{"formula": "wurtzite GaN alloyed with Sc at 33.3% of the cation sites", "case": "(0001) film at +2% biaxial strain, one quasi-random Ga32Sc16N48 cell, uniform polarization reversal through the layered hexagonal structure", "xc": "DFT-r2SCAN", "remark": "the same calculation in r2SCAN+rVV10 missed its lab check; real films switch at far lower fields", "ideal coercive field from the steepest point of the switching energy profile, forward [MV/cm]": 19.5, "intrinsic coercive field from the maximum slope of the switching path, backward [MV/cm]": 19.5}
{"formula": "Ti-doped polar orthorhombic Hf0.5Zr0.5O2 (Pca2₁) with Ti on 6.25% of cation sites", "case": "(111) film at +2% biaxial strain, one quasi-random Hf15Zr15Ti2O64 cell, uniform polarization reversal with the polar and spacer layers swapping roles", "xc": "DFT-r2SCAN", "remark": "the same calculation in r2SCAN+rVV10 missed its lab check; another path to the same state is lower; real films switch at far lower fields", "ideal coercive field from the steepest point of the switching energy profile, forward [MV/cm]": 7.3, "intrinsic coercive field from the maximum slope of the switching path, backward [MV/cm]": 7.4}
{"formula": "Hf0.5Zr0.5O2 (polar orthorhombic, No. 29) doped with Lu and Nb on 12.5% and 12.5% of the cation sites respectively", "case": "stress-free, one quasi-random Hf12Zr12Lu4Nb4O64 cell, uniform polarization reversal through the tetragonal structure", "xc": "DFT-r2SCAN", "remark": "the same calculation in r2SCAN+rVV10 missed its lab check; real films switch at far lower fields", "ideal coercive field from the steepest point of the switching energy profile, forward [MV/cm]": 9.6, "intrinsic coercive field from the maximum slope of the switching path, backward [MV/cm]": 10.8}
{"formula": "ZrO2 (polar orthorhombic, No. 29) doped with Sc and Ta on 6.25% and 6.25% of the cation sites respectively", "case": "stress-free, one quasi-random Zr28Sc2Ta2O64 cell, uniform polarization reversal through the tetragonal structure", "xc": "r2SCAN+rVV10", "remark": "this method missed its lab check; real films switch at far lower fields", "ideal coercive field from the steepest point of the switching energy profile, forward [MV/cm]": 10.6, "intrinsic coercive field from the maximum slope of the switching path, backward [MV/cm]": 11.8}